- free pair of neutral lithium and lead atoms, lowest electronic state found, classical scattering by the repulsive part of the potential, by centre-of-mass energy: scalar-relativistic PBE0 (remark: not checked against measurements) momentum-transfer cross section at 100 eV 2.46 Å², momentum-transfer cross section at 300 eV 1.31 Å², momentum-transfer cross section at 1000 eV 0.573 Å², momentum-transfer cross section at 3000 eV 0.241 Å²
- free pair of neutral cobalt and selenium atoms, lowest electronic state found, classical scattering by the repulsive part of the potential, by centre-of-mass energy: scalar-relativistic CCSD(T) (remark: not checked against measurements; less sure, as one determinant describes the pair poorly) momentum-transfer cross section at 100 eV 3.62 Å²
- free pair of neutral zinc and tantalum atoms, lowest electronic state found, classical scattering by the repulsive part of the potential, by centre-of-mass energy: scalar-relativistic Hartree-Fock (remark: not checked against measurements) momentum-transfer cross section at 100 eV 4.39 Å², momentum-transfer cross section at 300 eV 2.78 Å², momentum-transfer cross section at 1000 eV 1.60 Å², momentum-transfer cross section at 3000 eV 0.903 Å²
- free pair of neutral boron and fluorine atoms, lowest electronic state found, classical scattering by the repulsive part of the potential, by centre-of-mass energy: scalar-relativistic CCSD(T) (remark: not checked against measurements) momentum-transfer cross section at 100 eV 1.15 Å², momentum-transfer cross section at 300 eV 0.621 Å², momentum-transfer cross section at 1000 eV 0.219 Å², momentum-transfer cross section at 3000 eV 0.0709 Å²
- an isolated pair of neutral Sc and Mo atoms, lowest electronic state found, classical scattering by the repulsive part of the potential, by centre-of-mass energy: scalar-relativistic r2SCAN (remark: not checked against measurements) momentum-transfer cross section at 100 eV 3.79 Å², momentum-transfer cross section at 300 eV 2.40 Å², momentum-transfer cross section at 1000 eV 1.32 Å², momentum-transfer cross section at 3000 eV 0.652 Å²
- free pair of neutral sulfur and rhodium atoms, lowest electronic state found, classical scattering by the repulsive part of the potential, by centre-of-mass energy: scalar-relativistic CCSD(T) (remark: not checked against measurements) momentum-transfer cross section at 100 eV 3.62 Å², momentum-transfer cross section at 300 eV 2.32 Å², momentum-transfer cross section at 1000 eV 1.22 Å², momentum-transfer cross section at 3000 eV 0.589 Å²
- free pair of neutral nickel and niobium atoms, lowest electronic state found, classical scattering by the repulsive part of the potential, by centre-of-mass energy: scalar-relativistic CCSD(T) (remark: not checked against measurements; less sure, as one determinant describes the pair poorly) momentum-transfer cross section at 100 eV 3.66 Å², momentum-transfer cross section at 300 eV 2.37 Å², momentum-transfer cross section at 1000 eV 1.36 Å², momentum-transfer cross section at 3000 eV 0.730 Å²
- free pair of neutral tin and hafnium atoms, lowest electronic state found, classical scattering by the repulsive part of the potential, by centre-of-mass energy: scalar-relativistic PBE0 (remark: not checked against measurements) momentum-transfer cross section at 100 eV 5.54 Å², momentum-transfer cross section at 300 eV 3.54 Å², momentum-transfer cross section at 1000 eV 2.03 Å², momentum-transfer cross section at 3000 eV 1.14 Å²
- an isolated pair of neutral K and Cd atoms, lowest electronic state found, classical scattering by the repulsive part of the potential, by centre-of-mass energy: scalar-relativistic r2SCAN (remark: not checked against measurements) momentum-transfer cross section at 100 eV 4.32 Å², momentum-transfer cross section at 300 eV 2.56 Å², momentum-transfer cross section at 1000 eV 1.37 Å², momentum-transfer cross section at 3000 eV 0.676 Å²
- free pair of neutral tellurium and platinum atoms, lowest electronic state found, classical scattering by the repulsive part of the potential, by centre-of-mass energy: scalar-relativistic LDA (remark: not checked against measurements) momentum-transfer cross section at 100 eV 5.62 Å², momentum-transfer cross section at 300 eV 3.79 Å², momentum-transfer cross section at 1000 eV 2.20 Å², momentum-transfer cross section at 3000 eV 1.24 Å²
- free pair of neutral boron and tellurium atoms, lowest electronic state found, classical scattering by the repulsive part of the potential, by centre-of-mass energy: scalar-relativistic MP2 (remark: not checked against measurements) momentum-transfer cross section at 100 eV 2.79 Å², momentum-transfer cross section at 300 eV 1.54 Å², momentum-transfer cross section at 1000 eV 0.709 Å², momentum-transfer cross section at 3000 eV 0.298 Å²
- free pair of neutral cesium and lanthanum atoms, lowest electronic state found, classical scattering by the repulsive part of the potential, by centre-of-mass energy: scalar-relativistic MP2 (remark: not checked against measurements; less sure, as one determinant describes the pair poorly) momentum-transfer cross section at 100 eV 7.00 Å², momentum-transfer cross section at 300 eV 4.20 Å²